gas-phase reaction Mo(CO)5(PMe3) → Mo(CO)5 + PMe3 / a collision-limit estimate on r2SCAN-D4//PBE0-D3(BJ) (remark: not checked against measurements) / log10 of an upper bound on the high-pressure rate constant in s⁻¹ (200 °C): -3.2 / log10 of an upper bound on the high-pressure rate constant in s⁻¹ (300 °C): 0.5 / log10 of an upper bound on the high-pressure rate constant in s⁻¹ (400 °C): 3.1
gaseous Ru(O)H, name: hydridooxoruthenium / binary-encounter-Bethe (BEB) theory on Hartree-Fock orbitals with an ωB97M-V threshold (remark: not checked against measurements; Hartree-Fock's electronic state may differ from DFT's) / total electron-impact ionization cross section at 70 eV: 6.55 Å² / total electron-impact ionization cross section at 100 eV: 6.54 Å² / total electron-impact ionization cross section at 200 eV: 5.48 Å² / total electron-impact ionization cross section at 500 eV: 3.39 Å² / total electron-impact ionization cross section at 1000 eV: 2.10 Å²
wurtzite AlN co-doped with Mg (16.7% of cation sites) and Zr (16.7% of cation sites), (0001) film at +3% biaxial strain, one quasi-random Al32Mg8Zr8N48 cell, single domain / DFT-r2SCAN (remark: the same calculation in r2SCAN+rVV10 missed its lab check) / piezoelectric constant d33,f of a clamped film (along its normal): 20.37 pm/V
monoclinic P21/c ZrO₂ with 6.25% cation-site Sc doping and 1.56% of O sites vacant for charge compensation, clamped to the polar phase's (111) plane at -1% biaxial strain, in its own lowest orientation, one quasi-random Zr30Sc2O63 cell / DFT-r2SCAN (remark: not checked against measurements; the monoclinic phase is strongly distorted) / shortest edge of the pseudocubic cell: 5.090 Å / middle edge of the pseudocubic cell: 5.192 Å / longest edge of the pseudocubic cell: 5.393 Å
Ti at the Σ3 (111)[1-10] symmetric tilt grain boundary (coherent twin) in fcc Cu, substituting for Cu, 1.51 solute atoms per nm² / LAK + Landauer transport (remark: the same calculation in r2SCAN missed its lab check on pure metals' clean boundaries; the solute hardly binds there; the solute's site lies off the boundary plane; may not be converged) / specific resistance added to the clean boundary's: 0.248 fΩ m² / specific resistance: 0.274 fΩ m² / mean electron reflection probability: 23.4 % / Landauer conductance per area: 0.8551 ×10¹⁵ S/m²
amorphous SiO2 with 4.1 OH per nm², reaction [C2H3O2]* + Hf(OiPr)4 → OiPr* + [C2H3O2]Hf(OiPr)3 (Hf(OiPr)4 = tetraisopropoxohafnium) at a full inhibitor layer of acetic acid (bound by AcOH + OH* → C2H3O2* + H2O; 3.4 per nm²), less one molecule per cell,, 1.45 nm² cell / ωB97M-V//r2SCAN+rVV10 (remark: not checked against measurements; an unconfirmed saddle; one patch of a glass that a learned potential made; the slab has a lower form) / transition-state energy (relative to the separated reactants): -1.06 eV / activation barrier (from the adsorbed state): 0.84 eV
gas-phase protolysis Rh(CH2CHCHCH2)Cp + HCOOH → Rh(CH2CHCHCH2)(HCOO) + CpH / PW6B95-D3(BJ)//ωB97X-D3(BJ) (remark: the same calculation in ωB97M-V missed its lab check on activation energies) / activation enthalpy at 298 K (from separated reactants, singlet path): 118.2 kJ/mol
an isolated pair of neutral P and Ba atoms, lowest electronic state found, relative to the separate atoms / scalar-relativistic r2SCAN (remark: not checked against measurements) / interaction energy (1.2 Å apart): 75.68 eV / interaction energy (1.3 Å apart): 50.99 eV / interaction energy (1.4 Å apart): 33.52 eV / interaction energy (1.5 Å apart): 21.69 eV / interaction energy (1.6 Å apart): 13.78 eV / interaction energy (1.8 Å apart): 4.656 eV
single F-for-O substitution in amorphous-phase Ga₂O₃, at an O site originally bonded to Ga at 1.81 Å, Ga at 1.87 Å, Ga at 1.92 Å / HISS (remark: a learned potential made the glass; not checked against measurements; one site in one model) / reaction energy of filling the O vacancy (negative if favourable) (from ½F2, charge 0 when empty and +1 when filled, Fermi level at the conduction band minimum): -3.65 eV / reaction energy of filling the O vacancy (negative if favourable) (from ½F2, charge +2 when empty and +1 when filled, Fermi level at the conduction band minimum): -5.36 eV
third transition state in the aqueous cleavage of the Si-N bond of Si(NHSiH3)2F-NHSiH3 (a cluster model of silicon nitride) by HF with HCl, 3 further explicit waters, etchant at 1 mol/L, its parts already together, associative path; at this point: Si-O forms / B3LYP-D4/C-PCM / Si-N distance (bond to the leaving group): 1.879 Å / magnitude of the imaginary frequency: 90 cm-1 / Si-O distance (forming bond): 2.913 Å / angle between the forming bond and the bond to the leaving group: 75 degrees
polar Pca2₁ phase of HfO₂ with 6.25 cat.% La and F on 3.12% of anion sites, stress-free, one quasi-random Hf30La2O62F2 cell / DFT-HSE06 (remark: not checked against measurements) / lattice constant a: 5.288 Å / lattice constant b: 5.078 Å / lattice constant c: 5.109 Å
H elimination from adsorbed cyclo[CCHCHCHCHCH] to adsorbed cyclo[CCCHCHCHCH] plus adsorbed H on the Al-terminated RuAl(100) surface / rev-vdW-DF2 (remark: this method missed its lab check) / activation barrier from the adsorbed reactant: 1.25 eV
amorphous ternary oxide containing indium and zinc in a mole ratio of 5 to 1, O atom (bonded to 2 In and 2 Zn; 3.95 Å from the defect) at interstitial H (charge +1; as a hydroxyl; nearest metals In at 2.6 Å, In at 2.7 Å, In at 2.7 Å, In at 2.8 Å and In at 3.0 Å) / LAK on r2SCAN geometries (remark: such values missed their lab check; a learned potential made the glass; the sign means little, as η is near 1) / quadrupole coupling C_Q of ¹⁷O: -1.48 MHz
NiAs-type IrSn / LAK (remark: not checked against measurements) / ballistic conductance per area (across the (0001) plane): 0.611 ×10¹⁵ S/m² / ballistic conductance per area (across the (10-10) plane): 0.726 ×10¹⁵ S/m² / ballistic conductance per area (across the (11-20) plane): 0.714 ×10¹⁵ S/m² / ballistic conductance per area (across the (10-11) plane): 0.685 ×10¹⁵ S/m² / ballistic conductance per area (mean over all planes): 0.673 ×10¹⁵ S/m²
Ge + La system (two neutral atoms in free space), lowest electronic state found, positive if the La end is positive / scalar-relativistic r2SCAN / dipole moment (2.2 Å apart): 5.48 D / dipole moment (2.4 Å apart): 6.27 D
OH-covered a-InGaZnO₄ with 6.9 OH nm⁻², reaction O-H* + O-Zr(NEtMe)3* → (O)2Zr(NEtMe)2* + HNEtMe (later ligand exchange; following O-H* + Zr(NEtMe)4 → O-Zr(NEtMe)3* + HNEtMe; the grafted Zr is bonded to one O and one OH of the surface), 1.16 nm² cell / rev-vdW-DF2//r2SCAN+rVV10 (remark: not checked against measurements; one patch of a glass that a learned potential made) / reaction energy (to the separated products, at the best site found): 0.33 eV